Calculated properties

| Crystal | Case | Functional | Remark | Core-level Ru 3d5/2 binding-energy shift (relative to the substrate's own line) [eV] | Initial-state part of the Ru 3d5/2 shift (relative to the substrate's own line) [eV] | Final-state (screening) part of the Ru 3d5/2 shift (relative to the substrate's own line) [eV] |
|---|---|---|---|---|---|---|
| clean RuAl(110) slab | surface Ru atom (bonded to 6 Al and 4 Ru, and to F of the adsorbate; level with the adsorbate-free surface's top heavy atom; one of 2 alike) beside reacted F2 (split into 2 × F (on Al and Ru)), coverage 1.00 per nm² | r²SCAN ΔSCF on r²SCAN+rVV10 geometries | its lab check passed, but had no case like this; other products may be lower | -0.12 | 0.01 | -0.13 |